Computed values

CH3N(CH3)CH2CHN(CH2)CH3(a) → CH3N(CH3)CH2CHN(CH)CH3(a) + H(a) on CoAl(110)-Al/Co | RPBE//rev-vdW-DF2 (remark: not checked against measurements) | energy of reaction with all species adsorbed separately: -0.50 eV
Mo(110) at a terrace loading of 0.9 Cl/nm², etch step *MoCl + *Cl → MoCl2(g) (the Mo is an adatom, and takes Cl from the terrace), 1.12 nm² surface cell | rev-vdW-DF2//r²SCAN+rVV10 (remark: not checked against measurements; the initial surface has a lower form; the open-shell product is less sure) | energy change of reaction through to fully separated products: 5.86 eV
otherwise H-covered Si(001)-2×1 with rebonded SB steps, reaction Cl* + H* → HCl(g) (recombinative desorption) at two neighbouring rebonded atoms at a step's foot (Ge-Cl and Ge-H), 4.73 nm² cell | HSE06-D3(BJ)//r²SCAN+rVV10 (remark: not checked against measurements) | net reaction energy to the desorbed, separated products: 2.40 eV
clean tungsten (110) surface, reaction Br* + H* → HBr (ligand's removal by adsorbed hydrogen; following HBr → Br* + H*), 1.13 nm² surface cell | RPBE//r²SCAN+rVV10 (remark: not checked against measurements) | net reaction energy to the desorbed, separated products: 2.28 eV